First-principles data

At the GGA-PBEsol level, the (1 1 0) face of FeN4 (iron tetranitride) in P-1 (thickness t = 7.1 Å) shows a density of states within about 0.2 eV of the Fermi level of 0.371 states/eV per atom, a largest spin moment on one atom of 0.000 μB and a spin polarisation near the Fermi level of -42.59 %.
At the GW (G0W0 from r²SCAN) level, the (10-10) surface of GaAl2As3 in P63mc (6.9 Å film) shows a calculated smallest direct gap of 2.601 eV.
At the r²SCAN level, substitutional Sc on the Ti site (ScTi) in A15 Ti3Ir in Pm-3n (1 out of 24) shows a substitution energy of 0.69 eV.
According to WC, a neutral Se vacancy (next to 2 Ti and 1 V) in a sheet of TiV2Se6 (27-atom cell) has a density of states within about 0.4 eV of the Fermi level of 0.469 states/eV per atom, a spin polarisation near the Fermi level of 44.18 %, a net spin moment of the cell of 7.978 μB and a largest spin moment on one atom of 1.548 μB.
According to HSE06, Na8SbSe7 in Cm (middle pair) (remark: doubtful: it includes the strain energy of another functional's geometry) has an interaction energy of the pair (negative for attraction) of -0.977 eV.
At the MACE-MPA-0 (machine-learned potential) level, the (11-20) face of Co2PtNiCu4 in P3m1 (thickness t = 3.8 Å) shows a surface energy of 1.77 J/m².
At the GGA-PBEsol level, the (11-20) surface of Al4P3As in P3m1 (5.8 Å film) shows a surface energy of 0.90 J/m².
At the GGA-PBEsol level, a (110) film of GaN (about 8 Å thick, with In for the outermost Ga) shows a mean distance to the nearest neighbour of 2.082 Å, a height between the outermost atoms of 6.350 Å and a distance from a replaced site to the nearest atom of the rest of the film of 2.126 Å.